Ca2(Cl2)(SO4)2 (C2/m) by r2SCAN+SOC => spin splitting of the valence band 0.00 meV, k-linear spin-splitting coefficient of the valence band 0.00 eV Å, SOC-induced conduction-band spin splitting 0.00 meV, conduction-band spin-splitting coefficient α 0.00 eV Å
Rh2 Y2 Zn15 (R$\bar{3}$m, No. 166) by r2SCAN => shortest Zn–Zn distance 2.51 Å, minimum rhodium–zinc bond distance d$_{min}$ 2.67 Å, minimum yttrium–rhodium bond distance d$_{min}$ 2.86 Å
Nd1 Os4 P12 (Im$\bar{3}$, No. 204) by r2SCAN => plasma frequency ω$_{p}$ 1.70 eV, rms band velocity at the Fermi level 2.42 ×10⁵ m/s, bulk resistivity × electron mean free path 45.5 ×10⁻¹⁶ Ω m²
Co1 Fe5 V6 (Immm, No. 71) by r2SCAN => calculated electronic band gap 0.00 eV